DFT results

NaAt (Fm-3m); r²SCAN+rVV10; Na–At nearest-neighbor distance 3.29 Å
monoclinic CeBaBS4 (P2_1/m); r²SCAN; B–S nearest-neighbor distance 1.93 Å; Ce–S nearest-neighbor distance 2.82 Å; Ba–S nearest-neighbor distance 3.18 Å
trigonal C9H16O (P3_1); r²SCAN+rVV10; H–O nearest-neighbor distance 0.98 Å; C–H nearest-neighbor distance 1.09 Å; minimum C–C interatomic distance 1.52 Å
monoclinic TaP4 (C2/c); r²SCAN; minimum P–P interatomic distance 2.21 Å; Ta–P nearest-neighbor distance 2.46 Å
triclinic TcY6I10 (P-1); r²SCAN+rVV10; Y–Tc nearest-neighbor distance 2.68 Å; Y–I nearest-neighbor distance 3.02 Å
NaLiCaI4 (Imma); r²SCAN+rVV10; Li–I nearest-neighbor distance 2.73 Å; Ca–I nearest-neighbor distance 3.10 Å; Na–I nearest-neighbor distance 3.14 Å
monoclinic In4Mg7Ca3 (C2/m); r²SCAN; Mg–In nearest-neighbor distance 2.89 Å; Ca–In nearest-neighbor distance 3.30 Å
Pd2Pt5Zn (I4/mmm); r²SCAN; minimum Pt–Pt interatomic distance 2.73 Å; Pt–Zn nearest-neighbor distance 2.73 Å; minimum Pd–Pd interatomic distance 2.76 Å
orthorhombic IrCoMo2 (Pmm2); r²SCAN; Mo–Co nearest-neighbor distance 2.65 Å; Mo–Ir nearest-neighbor distance 2.66 Å
monoclinic C15H11ClO4 (P2_1); r²SCAN+rVV10; H–O nearest-neighbor distance 0.98 Å; C–H nearest-neighbor distance 1.08 Å; C–O nearest-neighbor distance 1.22 Å; minimum C–C interatomic distance 1.38 Å; C–Cl nearest-neighbor distance 1.73 Å
FeRh3Pt2 (P4/mmm); r²SCAN; Fe–Rh nearest-neighbor distance 2.57 Å; Rh–Pt nearest-neighbor distance 2.74 Å
Ca3MgN2 (C2/m); r²SCAN+rVV10; Mg–N nearest-neighbor distance 2.14 Å; Ca–N nearest-neighbor distance 2.35 Å
K2Mg(NH2)4 (P21/c); r²SCAN; N–H nearest-neighbor distance 1.02 Å; Mg–N nearest-neighbor distance 2.06 Å; K–N nearest-neighbor distance 2.82 Å
trigonal TcCoAcO6 (P312); r²SCAN+U; Co–O nearest-neighbor distance 1.89 Å; Tc–O nearest-neighbor distance 1.91 Å; Ac–O nearest-neighbor distance 2.53 Å
orthorhombic HgRb2Br (Cmcm); r²SCAN+rVV10; minimum Hg–Hg interatomic distance 2.95 Å; Rb–Br nearest-neighbor distance 3.38 Å
La4SiSI2 (P2/m); r²SCAN+rVV10; La–S nearest-neighbor distance 2.88 Å; La–Si nearest-neighbor distance 2.93 Å; La–I nearest-neighbor distance 3.41 Å
orthorhombic Al2GaIr2NiTi3 (Amm2); r²SCAN; Ni–Al nearest-neighbor distance 2.41 Å; Ni–Ga nearest-neighbor distance 2.42 Å; Ir–Al nearest-neighbor distance 2.63 Å; Ti–Ir nearest-neighbor distance 2.65 Å
monoclinic ZnK2I4 (P2_1); r²SCAN+rVV10; Zn–I nearest-neighbor distance 2.61 Å; K–I nearest-neighbor distance 3.49 Å
monoclinic PuTl2KCl6 (P2_1/c); r²SCAN+U; Pu–Cl nearest-neighbor distance 2.72 Å; K–Cl nearest-neighbor distance 3.09 Å; Tl–Cl nearest-neighbor distance 3.14 Å
tetragonal Rh5Ni4 (I4/mmm); r²SCAN; minimum Ni–Ni interatomic distance 2.53 Å; minimum Rh–Rh interatomic distance 2.57 Å
orthorhombic Zn3CuPd (Pnma); r²SCAN; Cu–Zn nearest-neighbor distance 2.51 Å; Pd–Zn nearest-neighbor distance 2.63 Å
orthorhombic ScY3 (Pmmn); r²SCAN; minimum Y–Y interatomic distance 3.48 Å; Y–Sc nearest-neighbor distance 3.51 Å
Mg2In2Sn3 (Cmmm); r²SCAN; minimum In–In interatomic distance 2.99 Å; Mg–In nearest-neighbor distance 3.16 Å; In–Sn nearest-neighbor distance 3.19 Å; minimum Sn–Sn interatomic distance 3.27 Å
monoclinic Mo2Ho2C3 (C2/m); r²SCAN; Mo–C nearest-neighbor distance 2.02 Å; Ho–C nearest-neighbor distance 2.41 Å